Simulation summary

## SrBiGaO4 in Cmcm
r2SCAN results
B/G: 3.29
speed of sound (longitudinal): 4.29 km/s
sound velocity v_T (shear mode): 2.00 km/s
mean sound velocity v_m: 2.25 km/s
Debye characteristic temperature: 266 K
minimum lattice thermal conductivity: 0.73 W/mK

## Sc2PdAl in P4/mmm
r2SCAN results
remark: metallic, and in good metals electrons carry most of the heat
B/G: 2.18
speed of sound (longitudinal): 5.62 km/s
sound velocity v_T (shear mode): 3.00 km/s
mean sound velocity v_m: 3.35 km/s
Debye characteristic temperature: 376 K
minimum lattice thermal conductivity: 0.92 W/mK

## Ba2Cu2ZrSe5 in C2/m
r2SCAN+rVV10 results
B/G: 1.83
speed of sound (longitudinal): 3.94 km/s
sound velocity v_T (shear mode): 2.22 km/s
mean sound velocity v_m: 2.47 km/s
Debye characteristic temperature: 252 K
minimum lattice thermal conductivity: 0.55 W/mK

## Zr4Rh3Ir in I4/mmm
r2SCAN results
remark: metallic, and in good metals electrons carry most of the heat
B/G: 5.93
speed of sound (longitudinal): 4.55 km/s
sound velocity v_T (shear mode): 1.69 km/s
mean sound velocity v_m: 1.92 km/s
Debye characteristic temperature: 219 K
minimum lattice thermal conductivity: 0.65 W/mK

## Y3NiGa3Sn2 in P-62m
r2SCAN results
remark: metallic, and in good metals electrons carry most of the heat
B/G: 1.99
speed of sound (longitudinal): 4.30 km/s
sound velocity v_T (shear mode): 2.36 km/s
mean sound velocity v_m: 2.63 km/s
Debye characteristic temperature: 281 K
minimum lattice thermal conductivity: 0.65 W/mK

## Ba2SiTe4 in P21/m
r2SCAN+rVV10 results
B/G: 2.22
speed of sound (longitudinal): 2.85 km/s
sound velocity v_T (shear mode): 1.51 km/s
mean sound velocity v_m: 1.69 km/s
Debye characteristic temperature: 151 K
minimum lattice thermal conductivity: 0.29 W/mK

## CoMnSb in Fm-3m
r2SCAN results
remark: metallic, and in good metals electrons carry most of the heat
B/G: 1.46
speed of sound (longitudinal): 4.95 km/s
sound velocity v_T (shear mode): 2.96 km/s
mean sound velocity v_m: 3.28 km/s
Debye characteristic temperature: 382 K
minimum lattice thermal conductivity: 0.93 W/mK

## BiAl2La5 in I4/mcm
r2SCAN results
remark: metallic, and in good metals electrons carry most of the heat
B/G: 2.35
speed of sound (longitudinal): 3.33 km/s
sound velocity v_T (shear mode): 1.74 km/s
mean sound velocity v_m: 1.94 km/s
Debye characteristic temperature: 182 K
minimum lattice thermal conductivity: 0.37 W/mK